HSE06@PBE gives rhombohedral GeSi2N4 in R3m a calculated E_g of 4.0 eV.

PBEsol+D3(BJ) predicts that hexagonal HgF in P63mc has a calculated E_g of 0.0 eV.

DFT (r2SCAN) predicts that monoclinic ordered Ge0.3Si0.7 in Cm (+2% biaxial strain in the (100) plane) has a calculated E_g of 0.6 eV. In the lab, Ge0.3Si0.7 (alloy, amorphous) shows an optical gap of 1.5 eV (film, hydrogenated amorphous alloy).

PBE0@PBE predicts that monoclinic HfLi4CO6 in C2 (at 16 GPa) has a calculated E_g of 7.2 eV.

WC predicts that orthorhombic In4Mo in Immm has a calculated E_g of 0.0 eV.

DFT (LDA) predicts that monoclinic MoPdTe4 in P2/m has a calculated E_g of 0.0 eV.

DFT-PBEsol predicts that trigonal Pt6GeSi2 in P31m (+2.25% biaxial strain in the (0001) plane, other dimensions held) has a calculated E_g of 0.0 eV.

PBE0 predicts that ScGe2SbTe5 in P3m1 (+0.5% uniaxial strain along [11-20]) has a calculated E_g of 1.2 eV.

PBE+D3(BJ) predicts that Ag2PbPAs in P4mm has a calculated E_g of 0.0 eV.

vdW-DF-cx gives matlockite-type BaHBr (on the lattice of BaFBr) a calculated E_g of 3.3 eV.

HSE06@PBE predicts that trigonal Bi2Mg2Sr in P-3m1 has a calculated E_g of 1.0 eV.

DFT (r2SCAN) predicts that a sheet of Sb2S3 (+2% uniaxial strain in its plane, at right angles to a shortest lattice vector) has a calculated E_g of 1.5 eV.